{"formula": "hydroxylated α-cristobalite SiO2(101) with 4.9 single silanols per nm²", "case": "reaction O-SiMe3* + SiCl4 → O-SiCl3* + SiMe3Cl (inhibitor's displacement; following O-H* + SiMe3(NMe2) → O-SiMe3* + HNMe2; the grafted Si is bonded to one O of the surface), 1.63 nm² cell", "xc": "transition-state theory on HSE06-D3(BJ)//r2SCAN+rVV10", "remark": "not checked against measurements", "log10 r (r in s⁻¹ per free site), from the gas phase at 1 Torr and 100 °C": -34.0, "log10 r (r in s⁻¹ per free site), from the gas phase at 1 Torr and 200 °C": -27.0, "log10 r (r in s⁻¹ per free site), from the gas phase at 1 Torr and 300 °C": -22.4, "log10 r (r in s⁻¹ per free site), from the gas phase at 1 Torr and 400 °C": -19.1, "log10[k(100 °C)/s⁻¹], starting from the adsorbed state": -29.4, "log10[k(200 °C)/s⁻¹], starting from the adsorbed state": -21.1}
{"formula": "β-Si3N4", "case": "substitutional boron on the silicon site next to a hydrogen interstitial defect, net spin 1 μB at charge -1 and 0 μB at charge -2, in a metastable form at charge -2", "xc": "hybrid DFT (HSE06)", "remark": "one charge is never the lowest (negative U); it has rearranged away from the named sites; the pair isn't bound at some charges; such values missed their lab check", "ΔE_rel at q = -1, initial geometry q = -2 [eV]": 2.08, "ΔE_rel at q = -2, initial geometry q = -1 [eV]": 1.71}
{"formula": "gas-phase dissociative ionization e⁻ + GaMeBr2 → GaMeBr + Br⁺ + 2 e⁻", "xc": "r2SCAN-D4//ωB97X-D3(BJ)", "remark": "not checked against measurements", "thermochemical onset at 0 K [eV]": 15.58}
{"formula": "Si", "sg": "Fd-3m", "case": "intrinsic-type stacking fault on the (111) plane, under 3% compressive strain along the plane's normal, counting the work against that constant stress, repeated every 52 Å", "xc": "HSE06 on r2SCAN geometries", "remark": "not checked against measurements; a shift away from the gap comes only from the repetition", "calculated decrease in band gap [eV]": -0.003, "ΔE_VBM (E_VBM minus that of the perfect crystal) [eV]": -0.011, "conduction band offset relative to the perfect crystal (positive upward) [eV]": -0.008}